{"compound": "MgMo2O4", "space_group": "Fd-3m", "method": "r2SCAN+U", "largest atomic moment [μB]": 1.75, "magnetisation [T]": 0.00, "lead of parallel spins over the best other order [meV per magnetic atom]": -217}
{"compound": "Nb2Cr2C3", "space_group": "R-3m", "method": "r2SCAN+rVV10", "density [g/cm³]": 6.92, "energy above competing phases [meV/atom]": 42, "cohesive energy [eV/atom]": 6.66, "states at Fermi level [per eV per atom]": 0.27}
{"compound": "Bi2CoTi4", "space_group": "I4/mcm", "method": "r2SCAN+rVV10", "remark": "the magnetic order is undecided", "largest atomic moment [μB]": 0.36, "magnetisation [T]": 0.00, "size of the spin polarisation at Fermi level [%]": 0.00, "lead of parallel spins over the best other order [meV per magnetic atom]": -2}
{"compound": "V3Ti2C4", "space_group": "C2/m", "method": "DFT-r2SCAN", "formation energy [eV per atom]": -0.74}
{"compound": "IrRuPr2Si2", "space_group": "P-4m2", "method": "DFT-r2SCAN", "remark": "4f levels left out", "theoretical band gap [eV]": 0.00}
{"compound": "GaK3Te3", "space_group": "P2_1/c", "method": "r2SCAN+rVV10", "formation energy [eV per atom]": -1.04}
{"compound": "BaGeO3", "space_group": "P212121", "method": "DFT-r2SCAN", "density-of-states mass of the electrons [mₑ]": 0.43, "density-of-states mass of the holes [mₑ]": 10.93, "electrons' least distance to the next band, among the states near their edge [eV]": 0.91, "electron mass in the lightest direction [mₑ]": 0.42, "electron mass in the heaviest direction [mₑ]": 0.46, "distance from the electrons' edge to the other spin's [eV]": 0.00}
{"compound": "K3AuSn4", "space_group": "Pmmn", "method": "DFT-HSE06", "theoretical band gap [eV]": 0.83}
{"compound": "SnTl3Cs", "space_group": "Cmcm", "method": "DFT-r2SCAN", "density [g/cm³]": 7.91, "energy above competing phases [meV/atom]": 19, "cohesive energy [eV/atom]": 2.18, "states at Fermi level [per eV per atom]": 0.40}
{"compound": "MgAgAs-type BiPtPr", "method": "r2SCAN+rVV10", "remark": "4f moments left out", "magnetic moment [μB per atom]": 0.00}
{"compound": "Sn2Ge2O7", "space_group": "P-1", "method": "DFT-HSE06", "complexity factor of the electrons in HSE06": 1.4, "electron mass in HSE06, in the lightest direction [mₑ]": 0.86, "electron mass in HSE06, in the heaviest direction [mₑ]": 3.48, "least vertical distance from the electrons' band to the next, near its edge, in HSE06 [eV]": 0.27, "assured complexity factor of the electrons in HSE06": 1.4, "assured density-of-states mass of the electrons in HSE06 [mₑ]": 1.67}
{"compound": "ordered CuAlSe1.5S0.5", "space_group": "C2", "system": "Sb substitutional on Se", "method": "r2SCAN, against HSE06's band edges", "defect's acceptor level, above the valence-band top [eV]": 1.33, "defect's deepest level, from the nearer band edge [eV]": 1.13}
{"compound": "Ti2ZnGa3", "space_group": "Cmmm", "method": "DFT-r2SCAN", "bulk modulus [GPa]": 120}
{"compound": "Mn2Hf", "space_group": "P6_3/mmc", "method": "DFT-r2SCAN", "largest atomic moment [μB]": 3.19, "magnetisation [T]": 0.00, "size of the spin polarisation at Fermi level [%]": 0.00, "lead of parallel spins over the best other order [meV per magnetic atom]": -199}
{"compound": "Ag3GeTe4", "space_group": "I-42m", "system": "neutral vacant Te site", "method": "r2SCAN+rVV10", "change of the net moment by a vacancy [μB]": 0.00}
{"compound": "SnTi2CaO6", "space_group": "Pmn2_1", "method": "DFT-r2SCAN", "volume [Å³ per atom]": 11.9}